Simulation summary

formula	symmetry	system	theory	remark	surface formation energy [J/m²]
MgLaCuP2(11-20)	#156	t_film = 8.2 Å	MACE-MPA-0 (machine-learned potential)	-	0.9
BaSrCrO4	P21/m	(010) surface, 11.5 Å film	HISS	doubtful: it includes the strain energy of another functional's geometry	0.5
AlGeO3(10-10)	#162	t_film = 8.4 Å	MS-PBEl	doubtful: it includes the strain energy of another functional's geometry	1.2
WRh2Cu(100)	#139	t_film = 3.9 Å	DFT-HSE06	doubtful: it includes the strain energy of another functional's geometry	2.5
ordered Hf0.5Zr0.5Si(110)	#123	t_film = 13.3 Å	LDA (VWN)	doubtful: it includes the strain energy of another functional's geometry	1.3
Lu2Te3	R-3	(11-20) surface, 14.6 Å film	DFT-HSE06	-	0.5
ordered Cs0.6Rb0.4I(100)	#12	t_film = 7.6 Å	r2SCAN+rVV10+SOC	doubtful: it includes the strain energy of another functional's geometry	0.3
CoGa2(001)	#63	t_film = 12.1 Å	vdW-DF	doubtful: it includes the strain energy of another functional's geometry	1.2
MgCuZn2Se4(100)	#121	t_film = 14.0 Å	DFT-r2SCAN	-	0.6
LaSbO4	C2/c	(001) surface, 8.2 Å film	SevenNet-0 (machine-learned potential)	-	0.9
Rh2AgSn4(10-11)	#166	t_film = 3.6 Å	PET-MAD-S 1.6 (machine-learned potential)	-	0.9
MgPb2SSe2(010)	#44	t_film = 5.9 Å	DFT-HSE06	-	0.1
M-type GdTaO4(110)	-	t_film = 14.4 Å	DFT-r2SCAN	-	1.2
LaRuIn	P-62m	(10-10) surface, 12.9 Å film	DFT-HSE06	doubtful: it includes the strain energy of another functional's geometry	0.9
Cd2ZnSeTe2(100)	#36	t_film = 13.2 Å	DFT-HSE06	-	0.2
SrRhAs(001)	#198	t_film = 9.7 Å	mBEEF	doubtful: it includes the strain energy of another functional's geometry	1.0
LaNb2Al4	I4/mmm	(100) surface, 7.0 Å film	SG4	doubtful: it includes the strain energy of another functional's geometry	1.8
MgScNi(001)	#63	t_film = 9.4 Å	DFT (LDA)	doubtful: it includes the strain energy of another functional's geometry	1.5
Fe2Co4CGe2(101)	#139	t_film = 16.5 Å	DFT-r2SCAN	doubtful: it includes the strain energy of another functional's geometry	0.9
Pb2CdSeTe2	Imm2	(100) surface, 8.7 Å film	PET-MAD-S 1.6 (machine-learned potential)	-	0.3
SrNiCuSi(11-20)	#160	t_film = 6.1 Å	DFT (LDA)	doubtful: it includes the strain energy of another functional's geometry	1.6
Sc2InN3	P4/nmm	(100) surface, 8.0 Å film	DFT-r2SCAN	-	2.6
TiSiO4	P-421m	(100) surface, 4.4 Å film	DFT-PBEsol	-	0.8
Fe4Pd4Ni5(100)	#87	t_film = 14.0 Å	DFT-r2SCAN	doubtful: it includes the strain energy of another functional's geometry	2.0
ordered Mg0.5Zn0.5Te(010)	#33	t_film = 8.9 Å	PET-OMat-S+D3(BJ) (machine-learned potential)	-	0.4
GdPtSi	I41md	(110) surface, 11.6 Å film	DFT-PBEsol	-	1.4
Ag2Cu3Al2(001)	#12	t_film = 6.9 Å	MACE-MPA-0 (machine-learned potential)	-	0.9
Zr3RhGa5(10-10)	#189	t_film = 5.7 Å	PET-OMat-S (machine-learned potential)	-	1.4
Nb2PdSi2(101)	#127	t_film = 12.7 Å	rev-vdW-DF2	doubtful: it includes the strain energy of another functional's geometry	2.5
Ca3Mg2In3	Immm	(010) surface, 9.8 Å film	DFT-PBEsol	-	0.7
InTeS2(10-10)	#166	t_film = 5.4 Å	DFT-HSE06	doubtful: it includes the strain energy of another functional's geometry	0.4
Rb2NaRhBr6(11-20)	#164	t_film = 11.0 Å	DFT-HSE06	-	0.1